Calculated properties

formula	space group	method	result
Pd6AgZn5	Immm	DFT (r2SCAN)	unscreened plasma energy of free electrons 6.53 eV; least unscreened plasma energy over polarisations 5.57 eV; plasmonic quality −ε1/ε2 at 633 nm 0.49; sunlight absorbed by an opaque piece 33 %; daylight through a 10 nm film 34 %; width of hyperbolic range 0.00 eV
FeNiRhCu	F-43m	DFT (r2SCAN)	unscreened plasma energy of free electrons 4.73 eV; plasmonic quality −ε1/ε2 at 633 nm 0.01; sunlight absorbed by an opaque piece 36 %; daylight through a 10 nm film 12 %; mean interband ε2 from 800 to 2500 nm 40
Sr2CaMg2	P4/mbm	DFT (r2SCAN)	unscreened plasma energy of free electrons 3.94 eV; least unscreened plasma energy over polarisations 3.78 eV; lowest plasmon 8.94 eV; plasmonic quality −ε1/ε2 at 633 nm 2.9; sunlight absorbed by an opaque piece 21 %; daylight through a 10 nm film 66 %
LaNi4Pt	Cmmm	DFT (r2SCAN)	unscreened plasma energy of free electrons 3.98 eV; least unscreened plasma energy over polarisations 3.78 eV; lowest plasmon 23.35 eV; plasmonic quality −ε1/ε2 at 633 nm 0.23; sunlight absorbed by an opaque piece 38 %; daylight through a 10 nm film 20 %
V3RhN	Pm-3m	DFT (r2SCAN)	unscreened plasma energy of free electrons 3.88 eV; lowest plasmon 13.11 eV; plasmonic quality −ε1/ε2 at 633 nm 0.09; sunlight absorbed by an opaque piece 37 %; daylight through a 10 nm film 17 %; mean interband ε2 from 800 to 2500 nm 49
BaIrCuAl5	Imm2	DFT (r2SCAN)	unscreened plasma energy of free electrons 4.36 eV; least unscreened plasma energy over polarisations 3.47 eV; lowest plasmon 12.90 eV; plasmonic quality −ε1/ε2 at 633 nm 0.35; sunlight absorbed by an opaque piece 40 %; daylight through a 10 nm film 28 %
W2CoRh	P4/mmm	DFT (r2SCAN)	unscreened plasma energy of free electrons 5.96 eV; least unscreened plasma energy over polarisations 4.46 eV; lowest plasmon 10.03 eV; sunlight absorbed by an opaque piece 37 %; daylight through a 10 nm film 13 %; width of hyperbolic range 0.00 eV
MoCoGa	I4mm	DFT (r2SCAN)	unscreened plasma energy of free electrons 4.41 eV; least unscreened plasma energy over polarisations 3.29 eV; lowest plasmon 20.63 eV; sunlight absorbed by an opaque piece 42 %; daylight through a 10 nm film 15 %; width of hyperbolic range 0.00 eV
La5Co2B6	R-3m	DFT (r2SCAN)	unscreened plasma energy of free electrons 2.28 eV; least unscreened plasma energy over polarisations 1.43 eV; lowest plasmon 9.02 eV; sunlight absorbed by an opaque piece 45 %; daylight through a 10 nm film 16 %; width of hyperbolic range 0.00 eV
LaPtZn2	Cmcm	DFT (r2SCAN)	unscreened plasma energy of free electrons 3.93 eV; least unscreened plasma energy over polarisations 3.04 eV; lowest plasmon 12.88 eV; sunlight absorbed by an opaque piece 42 %; daylight through a 10 nm film 22 %; width of hyperbolic range 0.00 eV
Pt2CuB2	I4/mmm	DFT (r2SCAN)	unscreened plasma energy of free electrons 5.59 eV; least unscreened plasma energy over polarisations 3.36 eV; lowest plasmon 19.01 eV; sunlight absorbed by an opaque piece 46 %; daylight through a 10 nm film 21 %; width of hyperbolic range 0.26 eV
SrCa5Pd6	Immm	DFT (r2SCAN)	unscreened plasma energy of free electrons 4.25 eV; least unscreened plasma energy over polarisations 4.20 eV; lowest plasmon 9.69 eV; plasmonic quality −ε1/ε2 at 633 nm 1.3; sunlight absorbed by an opaque piece 33 %; daylight through a 10 nm film 47 %
FeAuAl2	P4/mmm	DFT (r2SCAN)	unscreened plasma energy of free electrons 3.98 eV; least unscreened plasma energy over polarisations 3.88 eV; lowest plasmon 18.00 eV; plasmonic quality −ε1/ε2 at 633 nm 0.21; sunlight absorbed by an opaque piece 41 %; daylight through a 10 nm film 24 %
CaLa2Pd9	R-3m	DFT (r2SCAN)	unscreened plasma energy of free electrons 2.72 eV; least unscreened plasma energy over polarisations 1.49 eV; lowest plasmon 9.36 eV; plasmonic quality −ε1/ε2 at 633 nm 0.17; sunlight absorbed by an opaque piece 43 %; daylight through a 10 nm film 26 %
LaRu4P12	Im-3	DFT (r2SCAN)	unscreened plasma energy of free electrons 1.56 eV; lowest plasmon 18.28 eV; sunlight absorbed by an opaque piece 59 %; daylight through a 10 nm film 28 %; mean interband ε2 from 800 to 2500 nm 7.9
Ca2Pt3Sn	R-3m	DFT (r2SCAN)	unscreened plasma energy of free electrons 5.06 eV; least unscreened plasma energy over polarisations 4.04 eV; lowest plasmon 10.89 eV; plasmonic quality −ε1/ε2 at 633 nm 0.66; sunlight absorbed by an opaque piece 34 %; daylight through a 10 nm film 32 %
Au2ZnIn2	Pmmn	DFT (r2SCAN)	unscreened plasma energy of free electrons 7.05 eV; least unscreened plasma energy over polarisations 6.03 eV; lowest plasmon 10.83 eV; plasmonic quality −ε1/ε2 at 633 nm 0.77; sunlight absorbed by an opaque piece 25 %; daylight through a 10 nm film 20 %
Nb4Au	Fmmm	DFT (r2SCAN)	unscreened plasma energy of free electrons 5.69 eV; least unscreened plasma energy over polarisations 3.88 eV; lowest plasmon 10.75 eV; plasmonic quality −ε1/ε2 at 633 nm 0.42; sunlight absorbed by an opaque piece 32 %; daylight through a 10 nm film 20 %
YMg2Ru	Cmcm	DFT (r2SCAN)	unscreened plasma energy of free electrons 3.90 eV; least unscreened plasma energy over polarisations 3.65 eV; lowest plasmon 13.36 eV; plasmonic quality −ε1/ε2 at 633 nm 0.11; sunlight absorbed by an opaque piece 40 %; daylight through a 10 nm film 25 %
Ba2RuAgN	P4/mmm	r2SCAN+rVV10	unscreened plasma energy of free electrons 4.06 eV; least unscreened plasma energy over polarisations 2.50 eV; lowest plasmon 7.58 eV; interband onset 0.54 eV; plasmonic quality −ε1/ε2 at 633 nm 0.33; sunlight absorbed by an opaque piece 48 %
WCo2Ni	I4/mmm	DFT (r2SCAN)	unscreened plasma energy of free electrons 3.86 eV; least unscreened plasma energy over polarisations 3.60 eV; lowest plasmon 9.94 eV; sunlight absorbed by an opaque piece 40 %; daylight through a 10 nm film 12 %; width of hyperbolic range 0.00 eV
La2MgIr3As4	P-4m2	DFT (r2SCAN)	unscreened plasma energy of free electrons 3.97 eV; least unscreened plasma energy over polarisations 3.05 eV; lowest plasmon 16.64 eV; sunlight absorbed by an opaque piece 50 %; daylight through a 10 nm film 39 %; width of hyperbolic range 0.00 eV
Sr2Cu3Si2	C2/m	DFT (r2SCAN)	unscreened plasma energy of free electrons 3.89 eV; least unscreened plasma energy over polarisations 2.85 eV; lowest plasmon 12.98 eV; plasmonic quality −ε1/ε2 at 633 nm 0.12; sunlight absorbed by an opaque piece 48 %; daylight through a 10 nm film 35 %
DyNiSb2	P4/nmm	DFT (r2SCAN)	unscreened plasma energy of free electrons 4.28 eV; least unscreened plasma energy over polarisations 2.59 eV; lowest plasmon 16.26 eV; plasmonic quality −ε1/ε2 at 633 nm 0.23; sunlight absorbed by an opaque piece 40 %; daylight through a 10 nm film 37 %